tetragonal CoRhP in P4/nmm, (100) facet, 19.2 Å slab
functional: r2SCAN+rVV10
surface energy per unit area: 2.52 J/m²

Ni2AuCuSn4 in P-3m1, (10-10) surface, 7.0 Å film
functional: HSE06 hybrid DFT
remark: doubtful: it includes the strain energy of another functional's geometry
surface energy per unit area: 1.02 J/m²

tetragonal TaZrSi in P4/nmm, (100) facet, 7.6 Å slab
functional: optB88-vdW
remark: doubtful: it includes the strain energy of another functional's geometry
surface energy per unit area: 2.54 J/m²

tetragonal VN (vanadium mononitride) in I4_1md, (110) facet, 6.6 Å slab
functional: SevenNet-0 (machine-learned potential)
surface energy per unit area: 2.17 J/m²

monoclinic MgBa2B2S6 in C2/m, (100) facet, 9.9 Å slab
functional: DFT-LDA
remark: doubtful: it includes the strain energy of another functional's geometry
surface energy per unit area: 0.54 J/m²

tetragonal RuCaP in P4/nmm, (100) facet, 12.1 Å slab
functional: HSE12
remark: doubtful: it includes the strain energy of another functional's geometry
surface energy per unit area: 1.23 J/m²

Sc2Te in C2/m, (100) surface, 22.5 Å film
functional: r2SCAN meta-GGA
remark: doubtful: it includes the strain energy of another functional's geometry
surface energy per unit area: 0.61 J/m²

Ba2ThCu2Se5 in C2/m, (010) surface, 4.2 Å film
functional: SevenNet-0 (machine-learned potential)
surface energy per unit area: 0.39 J/m²

tetragonal Al2InZn2 in I4/mmm, (100) facet, 4.0 Å slab
functional: r2SCAN meta-GGA
surface energy per unit area: 0.92 J/m²

Pd4Al in P213, (001) surface, 6.6 Å film
functional: HISS
remark: doubtful: it includes the strain energy of another functional's geometry
surface energy per unit area: 1.51 J/m²

LiCe2O3H in Immm, (100) surface, 3.4 Å film
functional: BEEF-vdW
remark: doubtful: it includes the strain energy of another functional's geometry
surface energy per unit area: 0.82 J/m²

Mg2Ga in P63/mmc, (0001) surface, 21.6 Å film
functional: MS2
surface energy per unit area: 0.63 J/m²

orthorhombic CuPdMg3 in Cmcm, (100) facet, 4.5 Å slab
functional: PET-OMat-S (machine-learned potential)
surface energy per unit area: 0.89 J/m²

WIr in P4/mmm, (110) surface, 7.8 Å film
functional: r2SCAN+SOC
surface energy per unit area: 3.68 J/m²

orthorhombic BiSn2Ag in Cmcm, (001) facet, 8.5 Å slab
functional: GAM
remark: doubtful: it includes the strain energy of another functional's geometry
surface energy per unit area: 0.36 J/m²

tetragonal PtRh3 in I4/mmm, (100) facet, 3.8 Å slab
functional: DFT (PBEsol)
surface energy per unit area: 2.69 J/m²